[DFT-PBEsol] cubic VPt3 (Pm-3m, #221): electronic density of states near the Fermi level (within about 0.4 eV) = 1.024 states/eV per atom, DOS spin polarization near E_F = 65.57 %, largest on-site spin moment = 1.430 μ_B; vs lab value: VPt3 (phase not stated): ordered moment 1 μB (for V, 1.7 K, atomically ordered)
[DFT-PBEsol] Hf2CoSb (P21/m): electronic density of states near the Fermi level (within about 0.4 eV) = 0.697 states/eV per atom
[optB88-vdW] MAX-phase Ta2GaC, sodium replacing tantalum (Na_Ta), site fraction 1/16: electronic density of states near the Fermi level (within about 0.4 eV) = 0.340 states/eV per atom
[r2SCAN+rVV10] tetragonal CaLa2Bi9 (P4/mmm, #123), neutral vacant bismuth site (Va_Bi) (site 1 of 4), periodic cell with 24 atoms: electronic density of states near the Fermi level (within about 0.4 eV) = 0.570 states/eV per atom
[HSEsol] CuAuSn (I4/mmm): electronic density of states near the Fermi level (within about 0.4 eV) = 0.233 states/eV per atom
[mBEEF] tetragonal AuCu2InS4 (I-42m, #121) (remark: doubtful: the average over energy may be far from the value at the Fermi level itself, and can even change the other way): electronic density of states near the Fermi level (within about 0.4 eV) = 0.586 states/eV per atom
[r2SCAN+SOC] TaVW4Mo2 (P-4m2), Zr substituting for Ta, 1 in 4: electronic density of states near the Fermi level (within about 0.4 eV) = 0.457 states/eV per atom
[DFT (LDA)] orthorhombic SnS (Amm2, #38): electronic density of states near the Fermi level (within about 0.4 eV) = 0.068 states/eV per atom
[r2SCAN+rVV10] PtCoO2 delafossite, tellurium replacing cobalt (Te_Co), site fraction 1/7: electronic density of states near the Fermi level (within about 0.4 eV) = 0.415 states/eV per atom
[DFT-PBEsol] monoclinic TiRh2Fe (C2/m, #12): electronic density of states near the Fermi level (within about 0.4 eV) = 1.110 states/eV per atom, DOS spin polarization near E_F = -23.46 %, G_H = 96.61 GPa, modulus of elasticity (Hill average) = 250.1 GPa, largest on-site spin moment = 2.222 μ_B, Poisson's ratio from the Hill-averaged bulk and shear moduli = 0.294
[optB88-vdW] triclinic Zr7C2N5 (P-1, #2): electronic density of states near the Fermi level (within about 0.4 eV) = 0.301 states/eV per atom
[r2SCAN+SOC] tetragonal TaNb4Mo5 (P4/mmm, #123): electronic density of states near the Fermi level (within about 0.4 eV) = 0.703 states/eV per atom
[DFT (LDA)] rhombohedral Nb2CrFe3 (R-3m, #166): electronic density of states near the Fermi level (within about 0.4 eV) = 1.349 states/eV per atom
[r2SCAN+D3(BJ)+SOC] NbW3Mo2 (P4/mmm), neutral Mo vacancy, 24-atom cell: electronic density of states near the Fermi level (within about 0.4 eV) = 0.542 states/eV per atom
[EV93] cubic MnAl (Pm-3m, #221), arsenic replacing aluminum (As_Al), site fraction 1/16: electronic density of states near the Fermi level (within about 0.4 eV) = 0.832 states/eV per atom, DOS spin polarization near E_F = -28.50 %, largest on-site spin moment = 2.910 μ_B
[DFT-r2SCAN] monoclinic Ba2AlTe4 (P21/m, #11), neutral vacant aluminum site (Va_Al), periodic cell with 28 atoms (remark: doubtful): electronic density of states near the Fermi level (within about 0.4 eV) = 0.685 states/eV per atom